First-principles data

We ran PBEsol on Ca₂AuAg [P4/mmm, tetragonal] and found that its elastic Debye temperature is 205.5 K.
When LaY₂AlN [P4/mmm, tetragonal] is calculated with PET-OMAD-S (machine-learned potential), the elastic Debye temperature is 356.1 K.
We ran PBEsol on CsIn₃Br₄ [Cmmm, orthorhombic] and found that its elastic Debye temperature is 116.6 K.
When NaAgIn₂Se₃Te [P1, triclinic] is calculated with SevenNet-l3i5 (machine-learned potential), the elastic Debye temperature is 143.9 K.
We ran PET-MAD-S 1.6 (machine-learned potential) on In₃As₂Sb [Pmn2₁, orthorhombic] and found that its elastic Debye temperature is 215.3 K.
We ran PBEsol on ordered OsSi₀.₇₅Ge₀.₂₅ [R3, rhombohedral] and found that its elastic Debye temperature is 340.2 K.
We ran PBEsol on SnNbGe₂ [Pmc2₁, orthorhombic] and found that its elastic Debye temperature is 314.0 K.
When Ag2Ga2S3Te [C2] is calculated with revPBE0, the elastic Debye temperature is 231.9 K.
When Pd₂PtSn [P4/mmm, tetragonal] is calculated with HSE06, the elastic Debye temperature is 296.9 K.
When Sr₂Cu₂TiSe₅ [C2/m, monoclinic] is calculated with PBEsol, the elastic Debye temperature is 254.6 K.
We ran PBEsol on ZrTiWSi₆ [P2, monoclinic] and found that its elastic Debye temperature is 621.7 K.
When ordered Si₀.₅Ge₀.₅ [Pnnm, orthorhombic] is calculated with PET-OMAD-S (machine-learned potential), the elastic Debye temperature is 412.2 K.
When VTa₂Mo [P4/mmm, tetragonal] is calculated with PBEsol, the elastic Debye temperature is 260.1 K.
When ordered ScSe₀.₅S₀.₅ [R3̄m, rhombohedral] is calculated with LDA, the elastic Debye temperature is 447.1 K.
When La2CdSi [Fm-3m] is calculated with PBEsol, the elastic Debye temperature is 209.5 K.
We ran PET-OMat-S (machine-learned potential) on ZrNiCuAl [P6̄m2, hexagonal] and found that its elastic Debye temperature is 402.9 K.
We ran PBEsol on NaMg₂Cd₂P₃ [R3̄m, rhombohedral] and found that its elastic Debye temperature is 320.4 K.
We ran PBEsol on RhCu₂Al₄ [Cmmm, orthorhombic] and found that its elastic Debye temperature is 530.1 K.
We ran HSEsol on Nb4Rh4Ga2BiSb [I-4] and found that its elastic Debye temperature is 358.5 K.
When Mn9Co2Pt [P-3m1] is calculated with PET-OMat-S (machine-learned potential), the elastic Debye temperature is 439.6 K.
We ran PBEsol on MgCd₂STe₂ [P3m1, trigonal] and found that its elastic Debye temperature is 185.1 K.
We ran PBEsol on ScIn₂AlN₄ [I4̄, tetragonal] and found that its elastic Debye temperature is 458.2 K.
We ran r2SCAN on InGaPSb [P222₁, orthorhombic] and found that its elastic Debye temperature is 279.2 K.
We ran PBEsol on RbNaPH [P3m1, trigonal] and found that its elastic Debye temperature is 236.4 K.